Computed values

Calculations on Al9NiTi2 in P-1 with BEEF-vdW (remark: doubtful: the cell and its end members may not have kept one structure) yield an energy of mixing from NiAl3 and TiAl3 in the C2/m structure of 103.7 meV/atom.